Calculated properties

Crystal & Space group & System & Theory & Remark & Result \\
\hline
α-quartz SiO₂ & - & nearest-neighbor C_{O}–Ga_{Si} pair, lowest formation energy configuration for each q & DFT (r2SCAN) & the pair may not be bound; depends on the cell's size; not checked against measurements & relaxation volume (charge -2, Fermi level at the valence band top) 2.1 Å³; relaxation volume (charge -2, Fermi level at the conduction band bottom) -27.8 Å³ \\
wurtzite AlN & - & nearest-neighbor Sc_{Al}–V_{N} pair, lowest formation energy configuration for each q & DFT (r2SCAN) & not checked against measurements & relaxation volume (charge -1, Fermi level at the valence band top) 6.0 Å³; relaxation volume (charge -1, Fermi level at the conduction band bottom) -0.8 Å³; slope of the formation energy with tensile biaxial strain in the (001) plane (charge -1, Fermi level at the valence band top) -237 meV/%; slope of the formation energy with tensile strain under uniaxial stress along [100] (charge -1, Fermi level at the valence band top, minimum over orientations) -113 meV/%; slope of the formation energy with tensile strain under uniaxial stress along [100] (charge -1, Fermi level at the valence band top, maximum over orientations) -70 meV/% \\
alpha-quartz GeO₂ & P3₁21 & Auᵢ, most stable configuration on the diffusion path & DFT (PBEsol) & a rival form or path lies close; not checked against measurements & relaxation volume (charge +1, Fermi level at the valence band top) 19.7 Å³; relaxation volume (charge +1, Fermi level at the conduction band bottom) 24.7 Å³ \\
diamond (C) & - & nearest-neighbor Si_{C}–Cᵢ pair, lowest formation energy configuration for each q & DD-r2SCAN & - & relaxation volume (charge +1, Fermi level at the valence band top) 19.1 Å³; relaxation volume (charge +1, Fermi level at the conduction band bottom) 20.0 Å³; slope of the formation energy with tensile biaxial strain in the (001) plane (charge +1, Fermi level at the valence band top, minimum over orientations) -1166 meV/%; slope of the formation energy with tensile biaxial strain in the (001) plane (charge +1, Fermi level at the valence band top, maximum over orientations) -667 meV/%; slope of the formation energy with tensile strain under uniaxial stress along [110] (charge +1, Fermi level at the valence band top, minimum over orientations) -611 meV/%; slope of the formation energy with tensile strain under uniaxial stress along [110] (charge +1, Fermi level at the valence band top, maximum over orientations) -282 meV/% \\
Cu₂O & Pn3̄m & nearest-neighbor Na_{Cu}–Zn_{Cu} pair, lowest formation energy configuration for each q & DD-r2SCAN & not checked against measurements & relaxation volume (charge +1, Fermi level at the valence band top) 9.9 Å³; relaxation volume (charge +1, Fermi level at the conduction band bottom) 13.2 Å³; slope of the formation energy with tensile biaxial strain in the (001) plane (charge +1, Fermi level at the valence band top, minimum over orientations) -20 meV/%; slope of the formation energy with tensile biaxial strain in the (001) plane (charge +1, Fermi level at the valence band top, maximum over orientations) -19 meV/%; slope of the formation energy with tensile strain under uniaxial stress along [110] (charge +1, Fermi level at the valence band top, minimum over orientations) -22 meV/%; slope of the formation energy with tensile strain under uniaxial stress along [110] (charge +1, Fermi level at the valence band top, maximum over orientations) 11 meV/% \\
Pd₂Al₃ & P3̄m1 & N at a vacancy of Pd near Pd on Al's site, in place of one Al atom on the 2d site & DFT (r2SCAN) & - & relaxation volume (180-site supercell) -5.2 Å³; distance from the defect atom to the nearest Al atom 1.88 Å; Bader charge of the N defect atom -2.48 e \\
zinc-blende GaAs & F4̄3m & nearest-neighbor As_{Ga}–S_{As} pair, lowest formation energy configuration for each q & DD-r2SCAN & - & relaxation volume (charge +1, Fermi level at the valence band top) 5.5 Å³; relaxation volume (charge +1, Fermi level at the conduction band bottom) 23.8 Å³; slope of the formation energy with tensile biaxial strain in the (001) plane (charge +1, Fermi level at the valence band top) -30 meV/%; slope of the formation energy with tensile strain under uniaxial stress along [110] (charge +1, Fermi level at the valence band top, minimum over orientations) -68 meV/%; slope of the formation energy with tensile strain under uniaxial stress along [110] (charge +1, Fermi level at the valence band top, maximum over orientations) 39 meV/% \\
o-HfO₂ & Pca2₁ & nearest-neighbor Y_{Hf}–Hᵢ pair, lowest formation energy configuration for each q & DD-r2SCAN & not checked against measurements & relaxation volume (charge -2, Fermi level at the valence band top) 10.0 Å³; relaxation volume (charge -2, Fermi level at the conduction band bottom) 6.4 Å³; slope of the formation energy with tensile biaxial strain in the (001) plane (charge -2, Fermi level at the valence band top) -109 meV/%; slope of the formation energy with tensile strain under uniaxial stress along [100] (charge -2, Fermi level at the valence band top) 14 meV/% \\
ZnTe & F-43m & Sb on Zn's site, in its lowest form at each charge & DD-r2SCAN & not checked against measurements & relaxation volume (charge 0) 23.9 Å³; slope of the formation energy with tensile biaxial strain in the (001) plane (charge 0) -69 meV/%; slope of the formation energy with tensile strain under uniaxial stress along [110] (charge 0, minimum over orientations) -46 meV/%; slope of the formation energy with tensile strain under uniaxial stress along [110] (charge 0, maximum over orientations) -22 meV/% \\
cubic BAs & - & Coᵢ, most stable configuration on the diffusion path & DFT (PBEsol) & not checked against measurements & relaxation volume (charge +1, Fermi level at the valence band top) 9.2 Å³; relaxation volume (charge +1, Fermi level at the conduction band bottom) 8.0 Å³ \\
AuAl2 & Fm-3m & P trapped at a vacancy of Al, P next to 4 Au and 6 Al & DFT (r2SCAN) & rough, from a coarse k-mesh & relaxation volume -3.2 Å³ \\
Ta₅N₆ & P6₃/mcm & Fᵢ diffusion, F at the maximum of the energy profile for [001] diffusion, with 3 Ta and 6 N as neighbors & DFT (r2SCAN) & the real crystal is probably full of vacancies, unlike this ideal one; rough, from a coarse k-mesh & relaxation volume 11.2 Å³ \\